r²SCAN shifted to the HSE06 gap gives Bi2MgTiO6 (space group P4mm) a refractive index at long wavelengths of 2.34, an electronic permittivity of 5.49, a refractive index at 589 nm of 2.45, a birefringence at long wavelengths of 0.153, a birefringence at 589 nm of 0.193 and an onset of direct absorption at 1 per μm of 3.40 eV.
DFT (r2SCAN) predicts that Sn2Pt2Ca (space group P21/m, monoclinic) has a nearest neighbours (Pt–Sn) of 2.62 Å and a nearest neighbours (Ca–Pt) of 3.01 Å.
DFT (r2SCAN) predicts that PdNi6Ca3B2 (space group R-3m, rhombohedral) has a bulk modulus of 114 GPa.
r²SCAN+U+rVV10 predicts that MnBaCl5 (space group Cc, monoclinic) has a volume of 24.8 Å³ per atom.
r²SCAN+U predicts that Mn2F5 (space group C2/c, monoclinic) has a magnetic moment of 0.00 μB per atom.
DFT (r2SCAN) predicts that SrCaPt2Sn4 (space group Amm2) has a unscreened plasma energy of free electrons of 4.56 eV, a least unscreened plasma energy over polarisations of 4.30 eV, a lowest plasmon of 13.00 eV, a sunlight absorbed by an opaque piece of 45 %, a daylight through a 10 nm film of 27 % and a width of hyperbolic range of 0.00 eV.
r²SCAN+U predicts that CrCoNaF6 (space group P-31c, trigonal) has a distance to the next valence band of its spin of 0.00 eV and a distance to the valence top of the other spin of 0.10 eV.
DFT (r2SCAN) predicts that Sr6In3Al (space group P21/m) has a mean Bader charge (Sr) of 1.20 e, a mean Bader charge (In) of -1.67 e and a mean Bader charge (Al) of -2.16 e.
r²SCAN+U predicts that ScMnLiF6 (space group P-31c, trigonal) has an electron mass (in the ab plane) of 11 m_e and an electron mass (along c) of 24 m_e.
DFT (r2SCAN) predicts that Tc2LaC2 (space group Fddd, orthorhombic) has a volume of 14.4 Å³ per atom.
DFT (r2SCAN) gives RbBaScSi3O9 (space group P21/c) a mean Bader charge (Rb) of 0.88 e, a mean Bader charge (Ba) of 1.66 e, a mean Bader charge (Sc) of 2.20 e, a mean Bader charge (Si) of 3.31 e and a mean Bader charge (O) of -1.63 e.
hybrid DFT (HSE06) predicts that Pm2NdCe3N6 (space group C2/m, monoclinic) (remark: 4f levels left out) has a computed band gap of 0.00 eV.